First-principles data

Compound; Space group; Functional; Result
RhPd₇Cu₄; P-1, no. 2; r2SCAN; "Rh 4d PDOS at EF (states/eV/Rh atom) 2.34; Pd 4d PDOS at EF (states/eV/Pd atom) 0.90; Cu 3d PDOS at EF (states/eV/Cu atom) 0.32"
TiCu5Zn6; Immm; r2SCAN; "Ti 3d PDOS at EF (states/eV/Ti atom) 1.42; Cu 3d PDOS at EF (states/eV/Cu atom) 0.074; Zn 3d PDOS at EF (states/eV/Zn atom) 0.008"
V₂Fe₄Al₃; P-3m1, no. 164; r2SCAN; "V 3d PDOS at EF (states/eV/V atom) 0.65; Fe 3d PDOS at EF (states/eV/Fe atom) 0.52; Al 3p PDOS at EF (states/eV/Al atom) 0.15"
Mo2TeSe2S; P3m1; r2SCAN+rVV10; "Mo 4d PDOS at EF (states/eV/Mo atom) 0.068; Te 5s PDOS at EF (states/eV/Te atom) 0.00; Te 5p PDOS at EF (states/eV/Te atom) 0.21; Se 4p PDOS at EF (states/eV/Se atom) 0.00; S 3p PDOS at EF (states/eV/S atom) 0.012"
RhIr₂Cu; C2/m, no. 12; r2SCAN; "Rh 4d PDOS at EF (states/eV/Rh atom) 0.83; Ir 5d PDOS at EF (states/eV/Ir atom) 0.77; Cu 3d PDOS at EF (states/eV/Cu atom) 0.26"
SrIrSiN; P4/nmm, no. 129; r2SCAN; "Sr 4d PDOS at EF (states/eV/Sr atom) 0.050; Ir 5d PDOS at EF (states/eV/Ir atom) 0.16; Si 3p PDOS at EF (states/eV/Si atom) 0.043; N 2p PDOS at EF (states/eV/N atom) 0.046"
Y₂IrTe; R3m, no. 160; r2SCAN+rVV10; "Y 4d PDOS at EF (states/eV/Y atom) 0.75; Ir 5d PDOS at EF (states/eV/Ir atom) 0.25; Te 5s PDOS at EF (states/eV/Te atom) 0.030; Te 5p PDOS at EF (states/eV/Te atom) 0.14"
YAgAl₃; I4mm, no. 107; r2SCAN; "Y 4d PDOS at EF (states/eV/Y atom) 0.39; Ag 4d PDOS at EF (states/eV/Ag atom) 0.029; Al 3p PDOS at EF (states/eV/Al atom) 0.15"
La₂Rh₄PdSb₃; P-4m2, no. 115; r2SCAN; "La 5d PDOS at EF (states/eV/La atom) 0.55; La 4f PDOS at EF (states/eV/La atom) 0.079; Rh 4d PDOS at EF (states/eV/Rh atom) 0.49; Pd 4d PDOS at EF (states/eV/Pd atom) 0.53; Sb 5s PDOS at EF (states/eV/Sb atom) 0.019; Sb 5p PDOS at EF (states/eV/Sb atom) 0.41"
Sr₂MgGa₄Sn₃; P-4m2, no. 115; r2SCAN; "Sr 4d PDOS at EF (states/eV/Sr atom) 0.23; Ga 4s PDOS at EF (states/eV/Ga atom) 0.095; Ga 4p PDOS at EF (states/eV/Ga atom) 0.30; Sn 5s PDOS at EF (states/eV/Sn atom) 0.081; Sn 5p PDOS at EF (states/eV/Sn atom) 0.17"
Sr₂InTeSe₅; Cmc2₁, no. 36; r2SCAN+rVV10; "Sr 4d PDOS at EF (states/eV/Sr atom) 0.014; In 5s PDOS at EF (states/eV/In atom) 0.003; In 5p PDOS at EF (states/eV/In atom) 0.006; Te 5s PDOS at EF (states/eV/Te atom) 0.007; Te 5p PDOS at EF (states/eV/Te atom) 0.22; Se 4p PDOS at EF (states/eV/Se atom) 0.039"
AuGe₁₃Si₁₇P; Pm, no. 6; r2SCAN; "Au 5d PDOS at EF (states/eV/Au atom) 0.17; Ge 4s PDOS at EF (states/eV/Ge atom) 0.011; Ge 4p PDOS at EF (states/eV/Ge atom) 0.027; Si 3p PDOS at EF (states/eV/Si atom) 0.071; P 3p PDOS at EF (states/eV/P atom) 0.16"
Ca2Pd3GaSi4; P-4m2; r2SCAN; "Ca 3d PDOS at EF (states/eV/Ca atom) 0.28; Pd 4d PDOS at EF (states/eV/Pd atom) 0.21; Ga 4s PDOS at EF (states/eV/Ga atom) 0.025; Ga 4p PDOS at EF (states/eV/Ga atom) 0.16; Si 3p PDOS at EF (states/eV/Si atom) 0.41"
Sr3IrCu; Pmmn; r2SCAN; "Sr 4d PDOS at EF (states/eV/Sr atom) 0.22; Ir 5d PDOS at EF (states/eV/Ir atom) 0.19; Cu 3d PDOS at EF (states/eV/Cu atom) 0.040"
La₃Rh₂PtSn₃; P-62m, no. 189; r2SCAN; "La 5d PDOS at EF (states/eV/La atom) 0.53; La 4f PDOS at EF (states/eV/La atom) 0.076; Rh 4d PDOS at EF (states/eV/Rh atom) 0.46; Pt 5d PDOS at EF (states/eV/Pt atom) 0.15; Sn 5s PDOS at EF (states/eV/Sn atom) 0.019; Sn 5p PDOS at EF (states/eV/Sn atom) 0.41"
Y₃CuAl₂; P4/mmm, no. 123; r2SCAN; "Y 4d PDOS at EF (states/eV/Y atom) 0.78; Cu 3d PDOS at EF (states/eV/Cu atom) 0.18; Al 3p PDOS at EF (states/eV/Al atom) 0.28"
Mg8Pd2Pt; Immm; r2SCAN; "Pd 4d PDOS at EF (states/eV/Pd atom) 0.086; Pt 5d PDOS at EF (states/eV/Pt atom) 0.14"
Hf₁₂Al₃Sn; P4/mmm, no. 123; r2SCAN; "Hf 5d PDOS at EF (states/eV/Hf atom) 0.77; Al 3p PDOS at EF (states/eV/Al atom) 0.22; Sn 5s PDOS at EF (states/eV/Sn atom) 0.015; Sn 5p PDOS at EF (states/eV/Sn atom) 0.31"
SrCuIn6; P4/mmm; r2SCAN; "Sr 4d PDOS at EF (states/eV/Sr atom) 0.23; Cu 3d PDOS at EF (states/eV/Cu atom) 0.045; In 5s PDOS at EF (states/eV/In atom) 0.057; In 5p PDOS at EF (states/eV/In atom) 0.20"
Ca6CuAu3; P21/m; r2SCAN; "Ca 3d PDOS at EF (states/eV/Ca atom) 0.56; Cu 3d PDOS at EF (states/eV/Cu atom) 0.062; Au 5d PDOS at EF (states/eV/Au atom) 0.037"
Mg₂IrIn; I-4m2, no. 119; r2SCAN; "Ir 5d PDOS at EF (states/eV/Ir atom) 0.52; In 5s PDOS at EF (states/eV/In atom) 0.056; In 5p PDOS at EF (states/eV/In atom) 0.45"
Mg₂InSn₂; Cmmm, no. 65; r2SCAN; "In 5s PDOS at EF (states/eV/In atom) 0.092; In 5p PDOS at EF (states/eV/In atom) 0.48; Sn 5s PDOS at EF (states/eV/Sn atom) 0.064; Sn 5p PDOS at EF (states/eV/Sn atom) 0.47"
Ag5Br7; P-1; r2SCAN+rVV10; "Ag 4d PDOS at EF (states/eV/Ag atom) 0.45; Br 4p PDOS at EF (states/eV/Br atom) 0.63"
La₅Ni₂Au; I4/mcm, no. 140; r2SCAN; "La 5d PDOS at EF (states/eV/La atom) 0.98; La 4f PDOS at EF (states/eV/La atom) 0.11; Ni 3d PDOS at EF (states/eV/Ni atom) 0.30; Au 5d PDOS at EF (states/eV/Au atom) 0.079"